Simulation summary

HISS predicts that NiAg3In2 (P-3m1) has a volume of 17.4 Å³/atom.
PBEsol predicts that HfWIn4 (F-43m) has a volume of 20.5 Å³/atom.